Sn2GeSi (C2/m) was studied in PET-OMAD-S (machine-learned potential), where its V/N equals 28 Å3/atom.

Within PBE+D3(BJ), a nanosheet of VSSe (P3m1) (1L) (remark: doubtful) is found to have an enthalpy of formation of -0.7 eV per atom.

A substitutional Fe impurity at the vanadium site (Fe_{V}) (next to 6 S) in W2V2S7Se (Pm) (1/4 substitution) was studied in PBE+D3(BJ), where its DOS within ~0.4 eV of E_F equals 0.414 states/eV per atom, its spin polarization near E_F equals 12.54 %, its net spin magnetisation per cell equals 0.655 μB and its highest spin magnetic moment among all atomic sites equals 0.496 μB.

a SnGeSTe(11-20) slab (R3m) (8.3-Å-thick slab) was studied in DFT-PBEsol, where its mean NN distance equals 2.576 Å, its slab thickness between the outermost nuclei equals 6.354 Å and its shortest interatomic contact equals 2.443 Å.